Q: What does DFT-HSE06 give for interstitial Ni in alpha-aluminium trifluoride [R-3c, no. 167] (remark: a lower state may be missing; less sure for a partly filled d or f shell; the host's gap may be too narrow; this method missed its lab check)?
A: The (+2/+1) double donor level above the valence band is 4.91 eV, the (+2/+1) double donor level below the conduction band is 5.63 eV, the (+1/-1) transition level above the valence band is 8.95 eV, the (+1/-1) transition level below the conduction band is 1.58 eV, the (-1/-2) double acceptor level above the valence band is 9.68 eV and the (-1/-2) double acceptor level below the conduction band is 0.85 eV.

Q: What does dielectric-dependent range-separated hybrid r2SCAN give for Mo_Si in free-standing monolayer MoSi2N4 (remark: such values missed their lab check)?
A: The (+1/0) donor level above the valence band is 0.39 eV, the (+1/0) donor level below the conduction band is 2.45 eV, the (+1/0) transition level referenced to vacuum is -5.63 eV, the (0/-1) acceptor level above the valence band is 2.53 eV, the (0/-1) acceptor level below the conduction band is 0.32 eV and the (0/-1) transition level referenced to vacuum is -3.50 eV.

Q: What does DFT-HSE06 give for Ge substituting for Zr in HfZrO4 (hafnium zirconate) [P2_1, no. 4] (an ordered alloy) (remark: the carriers may be the host's own; a charge may not be stable; the host's gap may be too narrow)?
A: The (+2/0) transition level above the valence band is 1.00 eV and the (+2/0) transition level below the conduction band is 4.74 eV.

Task: estimate the rev-vdW-DF2 result for Mo_W + H adatom pair in a suspended 2H-WS2 monolayer (remark: such values missed their lab check).
Answer: (0/-1) acceptor level above the valence band 1.62 eV, (0/-1) acceptor level below the conduction band 0.25 eV and (0/-1) transition level referenced to vacuum -4.31 eV

Task: estimate the DFT-HSE06 result for interstitial Ru in gamma-InSe [R3m] (remark: a lower state may be missing; less sure for a partly filled d or f shell; this method missed its lab check).
Answer: (+1/0) donor level above the valence band 0.18 eV and (+1/0) donor level below the conduction band 0.98 eV

Q: What does DFT-r2SCAN give for Re substituting for Si in 4H-carborundum (on the quasi-cubic site of Si, net spin 2 μB at charge +1 and 1 μB at charge 0) (remark: this method missed its lab check)?
A: The (+1/0) donor level above the valence band is 1.68 eV and the (+1/0) donor level below the conduction band is 0.92 eV.

Task: estimate the DFT-r2SCAN result for vanadium substituting for Hf in m-hafnium(IV) oxide (net spin 1 μB at charge +2 and 0 μB at charge +1) (remark: the same atoms are lower as another defect; one charge would lose its carrier to a band; the host itself traps this carrier about as well; this method missed its lab check).
Answer: (+2/+1) double donor level above the valence band -0.29 eV and (+2/+1) double donor level below the conduction band 4.88 eV

Task: estimate the DFT-HSE06 result for interstitial C in 2H-MoTe2 [P63/mmc] (remark: a lower state may be missing; a charge may not be stable; this method missed its lab check).
Answer: (+2/+1) double donor level above the valence band 0.16 eV, (+2/+1) double donor level below the conduction band 1.05 eV, (+1/0) donor level above the valence band 0.22 eV and (+1/0) donor level below the conduction band 0.99 eV

Q: What does r2SCAN+rVV10 give for Hf-for-Mo substitution in a freestanding 2H-phase MoSe2 monolayer (remark: such values missed their lab check)?
A: The (+1/0) donor level above the valence band is -0.14 eV, the (+1/0) donor level below the conduction band is 1.71 eV, the (+1/0) transition level referenced to vacuum is -5.72 eV, the (0/-1) acceptor level above the valence band is 0.61 eV, the (0/-1) acceptor level below the conduction band is 0.96 eV and the (0/-1) transition level referenced to vacuum is -4.97 eV.

Q: What does rev-vdW-DF2 give for a single C atom adsorbed on a suspended 2H-MoS2 monolayer (remark: the same atoms are lower as another defect; such values missed their lab check)?
A: The (+2/+1) double donor level above the valence band is -0.29 eV, the (+2/+1) double donor level below the conduction band is 2.02 eV, the (+2/+1) transition level referenced to vacuum is -6.45 eV, the (+1/0) donor level above the valence band is 0.68 eV, the (+1/0) donor level below the conduction band is 1.05 eV and the (+1/0) transition level referenced to vacuum is -5.48 eV.

Task: estimate the HISS result for a pair made of C substituting for Si and a Si vacancy in zinc blende SiGe (an ordered alloy, net spin 1 μB at charge +1 and 0 μB at charge 0) (remark: the same atoms are lower as another defect; the spin is unsure; may be a broken-symmetry spin state; this method missed its lab check).
Answer: (+1/0) donor level above the valence band 0.23 eV and (+1/0) donor level below the conduction band 1.12 eV

Task: estimate the HISS result for interstitial Ir in zinc blende gallium monoarsenide (net spin 2 μB at charge +1 and 1 μB at charge 0, in a metastable form at charge +1) (remark: the spin is unsure; this method missed its lab check).
Answer: (+1/0) donor level above the valence band 0.52 eV and (+1/0) donor level below the conduction band 1.20 eV

Q: What does DFT-HSE06 give for Be substituting for Si in α-trisilicon tetranitride (on the 6c site with 4 N neighbours at a mean 1.73 Å) (remark: the host's gap may be too narrow)?
A: The (0/-1) acceptor level above the valence band is 0.77 eV, the (0/-1) acceptor level below the conduction band is 5.37 eV, the (-1/-2) double acceptor level above the valence band is 1.63 eV and the (-1/-2) double acceptor level below the conduction band is 4.50 eV.

Q: What does DD-RSH-CAM give for interstitial As in alpha-GeTe [R3m] (remark: a lower state may be missing; spin-orbit coupling matters here, and is left out; may be too deep; this method missed its lab check)?
A: The (0/-1) acceptor level above the valence band is 0.19 eV and the (0/-1) acceptor level below the conduction band is 0.36 eV.

Q: What does HSE06 on r2SCAN geometries give for an extra Co atom in amorphous Si3N4 (mean over cells' lowest sites) (remark: not checked against measurements; a learned potential made the glass; the guest binds to a flaw of the glass in some cells; charge or spin leaves the guest in some cells; an electronic state is unsure; inside a band)?
A: The (+3/+2) triple donor level above the valence band is -0.44 eV.

Task: estimate the DD-r2SCAN result for Ge on Zr's site in monoclinic ZrO2 [P21/c] (net spin 0 μB at charge 0 and 1 μB at charge -1) (remark: one charge is never the lowest (negative U)).
Answer: (0/-1) acceptor level above the valence band 4.38 eV and (0/-1) acceptor level below the conduction band 1.63 eV

Task: estimate the dielectric-dependent range-separated hybrid r2SCAN result for 2H-WSe2 (monolayer, free-standing), defect: CH2_Se (remark: such values missed their lab check).
Answer: (0/-1) acceptor level above the valence band 2.46 eV, (0/-1) acceptor level below the conduction band 0.12 eV and (0/-1) transition level referenced to vacuum -3.31 eV

Task: estimate the DD-r2SCAN result for Cr substituting for Si in alpha-quartz silicon(IV) oxide (in its lowest form at each charge) (remark: not checked against measurements).
Answer: (0/-1) acceptor level above the valence band 5.71 eV, pressure coefficient of ε(0/-1) − E_V 68 meV/GPa and pressure coefficient of the (0/-1) transition level relative to the conduction band, as depth below the CBM 61 meV/GPa

Q: What does r2SCAN with HSE06 band edges give for interstitial P in zinc blende ZnSe [F-43m, no. 216] (remark: a lower state may be missing; a charge may not be stable; an unsure finite-size correction; the host's gap may be too narrow)?
A: The (+3/+2) triple donor level above the valence band is 0.12 eV and the (+3/+2) triple donor level below the conduction band is 2.30 eV.

Experimentally, Si (Fd-3m) has a defect level above the valence band of 0.34 eV (for Pd, acceptor, atomic configuration uncertain, Hall effect or DLTS) and a defect level below the conduction band of 0.22 eV (single crystal, for Pd, acceptor).
Q: What does r2SCAN with HSE06 band edges give for Pd on Si's site in diamond cubic Si [Fd-3m] (remark: less sure for a partly filled d or f shell)?
A: The (0/-1) acceptor level above the valence band is 0.95 eV and the (0/-1) acceptor level below the conduction band is 0.19 eV.

Task: estimate the r2SCAN with HSE06 band edges result for Sb substituting for Al in w-aluminium nitride (remark: a charge may not be stable; the host's gap may be too narrow).
Answer: (+1/0) donor level above the valence band 3.33 eV, (+1/0) donor level below the conduction band 2.26 eV, (0/-1) acceptor level above the valence band 4.81 eV, (0/-1) acceptor level below the conduction band 0.79 eV, (-1/-2) double acceptor level above the valence band 4.98 eV and (-1/-2) double acceptor level below the conduction band 0.62 eV

Task: estimate the HSE06 + a hydrogenic model with r2SCAN's band mass result for Se substituting for N in wurtzite gallium mononitride [P6_3mc, no. 186] (remark: the host's gap may be too narrow; this method missed its lab check).
Answer: (+1/0) donor level above the valence band 3.19 eV and (+1/0) donor level below the conduction band 0.03 eV

Q: What does dielectric-dependent range-separated hybrid r2SCAN give for the Se monovacancy in free-standing puckered GeSe monolayer (remark: such values missed their lab check)?
A: The (+1/0) donor level above the valence band is 0.50 eV, the (+1/0) donor level below the conduction band is 2.16 eV, the (+1/0) transition level referenced to vacuum is -5.02 eV, the (0/-1) acceptor level above the valence band is 1.54 eV, the (0/-1) acceptor level below the conduction band is 1.12 eV and the (0/-1) transition level referenced to vacuum is -3.98 eV.

Task: estimate the r2SCAN+rVV10 result for Ti-for-Hf substitution in a freestanding 1T-phase HfS2 monolayer (remark: such values missed their lab check).
Answer: (+2/0) transition level above the valence band -0.56 eV, (+2/0) transition level below the conduction band 2.19 eV, (+2/0) transition level referenced to vacuum -7.27 eV, (0/-1) acceptor level above the valence band 1.52 eV, (0/-1) acceptor level below the conduction band 0.11 eV and (0/-1) transition level referenced to vacuum -5.19 eV

Task: estimate the DD-RSH-CAM result for interstitial C in monoclinic diarsenic triselenide (remark: a lower state may be missing; this method missed its lab check).
Answer: (+2/0) transition level above the valence band 0.52 eV, (+2/0) transition level below the conduction band 1.67 eV, (0/-1) acceptor level above the valence band 1.26 eV, (0/-1) acceptor level below the conduction band 0.92 eV, (-1/-2) double acceptor level above the valence band 1.52 eV and (-1/-2) double acceptor level below the conduction band 0.67 eV

Task: estimate the DD-r2SCAN result for a pair made of N substituting for O and interstitial H in β-gallium sesquioxide (in its lowest form at each charge) (remark: the pair may not be bound; not checked against measurements).
Answer: (+2/0) transition level above the valence band 1.77 eV, pressure coefficient of ε(+2/0) − E_V -9 meV/GPa and pressure coefficient of the (+2/0) transition level relative to the conduction band, as depth below the CBM 54 meV/GPa

Task: estimate the DD-RSH-CAM result for Er substituting for Si in GeSi3 [P-4m2, no. 115] (an ordered alloy, on the 2g site with 2 Si + 2 Ge neighbours at a mean 2.38 Å) (remark: a charge may not be stable; this method missed its lab check; 4f levels left out).
Answer: (+1/0) donor level above the valence band 0.24 eV, (+1/0) donor level below the conduction band 0.65 eV, (0/-1) acceptor level above the valence band 0.25 eV and (0/-1) acceptor level below the conduction band 0.64 eV

Task: estimate the r2SCAN with HSE06 band edges result for interstitial Mo in tetragonal rutile tin(IV) oxide (remark: a lower state may be missing; less sure for a partly filled d or f shell; an unsure finite-size correction; a charge may not be stable; the host's gap may be too narrow; the guest may have taken a host atom's site).
Answer: (+5/+4) transition level above the valence band 1.35 eV, (+5/+4) transition level below the conduction band 1.50 eV, (+4/+3) transition level above the valence band 1.41 eV and (+4/+3) transition level below the conduction band 1.45 eV

Task: estimate the DD-RSH-CAM result for Cr on Al's site in CuAu-ordered GaAlAs2 [P-4m2] (an ordered alloy) (remark: less sure for a partly filled d or f shell; this method missed its lab check).
Answer: (+1/0) donor level above the valence band 0.13 eV, (+1/0) donor level below the conduction band 1.90 eV, (0/-1) acceptor level above the valence band 0.63 eV and (0/-1) acceptor level below the conduction band 1.40 eV

Q: What does DFT-HSE06 give for N on O's site in amorphous InGaZnO4 of low density (5.24 g/cm³) (at an O site originally bonded to Ga at 1.83 Å, Zn at 1.98 Å, In at 2.05 Å) (remark: a learned potential made the glass; not checked against measurements, and a related check on crystals missed; one site in one model)?
A: The (+1/-1) transition level above the valence band is 1.05 eV.

Task: estimate the DD-RSH-CAM result for W substituting for Sr in cubic strontium titanium trioxide (remark: spin-orbit coupling matters here, and is left out; less sure for a partly filled d or f shell).
Answer: (+4/+2) transition level above the valence band 3.20 eV and (+4/+2) transition level below the conduction band 1.07 eV

Task: estimate the HISS result for Rh substituting for Al in alpha-aluminum(III) oxide [R-3c, no. 167] (net spin 2 μB at charge +2 and 1 μB at charge +1) (remark: this method missed its lab check).
Answer: (+2/+1) double donor level above the valence band 0.54 eV and (+2/+1) double donor level below the conduction band 8.90 eV